First-principles data

* Cu2WS4/HfNI vdW heterojunction: r2SCAN+rVV10 binding energy 13.3 meV/Å², spacing 3.51 Å, interface dipole 0.0631 eV
* HfS2/PdS2 vdW heterojunction: r2SCAN+rVV10 binding energy 14.4 meV/Å², spacing 3.23 Å, interface dipole 0.0769 eV
* CdBr2/WTeS vdW heterojunction: r2SCAN+rVV10 binding energy 13.0 meV/Å², spacing 3.40 Å, interface dipole -0.0544 eV
* HfSeS/GaS vdW heterojunction: r2SCAN+rVV10 binding energy 13.2 meV/Å², spacing 3.42 Å, interface dipole 0.0543 eV
* WTeSe/MgAl2Se4 vdW heterojunction: r2SCAN+rVV10 binding energy 14.3 meV/Å², spacing 3.56 Å, interface dipole 0.0806 eV
* PbO/ZrSeS vdW heterojunction: r2SCAN+rVV10 binding energy 12.3 meV/Å², spacing 3.46 Å, interface dipole -0.420 eV
* CF/PtTe2 vdW heterojunction: r2SCAN+rVV10 binding energy 13.3 meV/Å², spacing 3.29 Å
* ZrSeS on HfSe2: r2SCAN+rVV10 binding energy 13.6 meV/Å², spacing 3.36 Å, interface dipole 0.0242 eV
* CH/BiBrTe vdW heterojunction: r2SCAN+rVV10 binding energy 12.0 meV/Å², spacing 2.98 Å, interface dipole -0.0726 eV
* SnSb2Te4/GeS vdW heterojunction: r2SCAN+rVV10 binding energy 17.9 meV/Å², spacing 3.29 Å, interface dipole -0.0423 eV
* BiClTe/SnSe2 vdW heterojunction: r2SCAN+rVV10 binding energy 12.0 meV/Å², spacing 3.60 Å, interface dipole -0.0848 eV
* MgAl2S4/PtSe2 vdW heterojunction: r2SCAN+rVV10 binding energy 12.9 meV/Å², spacing 3.51 Å, interface dipole -0.143 eV
* Bi2Te2S on SiH: r2SCAN+rVV10 binding energy 8.49 meV/Å², spacing 2.90 Å, interface dipole 0.0209 eV
* PtSTe on WSe2: r2SCAN+rVV10 binding energy 16.0 meV/Å², spacing 3.70 Å, interface dipole -0.0211 eV
* antimonene/PtS2 vdW heterojunction: r2SCAN+rVV10 binding energy 13.2 meV/Å², spacing 3.53 Å, interface dipole -0.196 eV
* GeI2 on WTeSe: r2SCAN+rVV10 binding energy 13.4 meV/Å², spacing 3.62 Å, interface dipole -0.0658 eV